First-principles data

[r2SCAN+rVV10] 180-degree domain wall lying in (100) in ferroelectric Pca21 ZrO2, -1% biaxial strain orthogonal to the polarization axis, tetragonal pattern maintained and polar layers in register (remark: not checked against measurements): domain wall formation energy (DWE) = 233.8 mJ/m², areal energy barrier for the whole domain wall to move by one step, oxygen not leaving its cation tetrahedron = 54.3 mJ/m², electric field at which the rigid-wall migration barrier vanishes at 0 K, with oxygen staying inside its cation tetrahedron = 4.9 MV/cm, polarization change across the domain wall, O staying in its cation tetrahedron = 114.3 μC/cm2, dilatation normal to the domain wall = 0 pm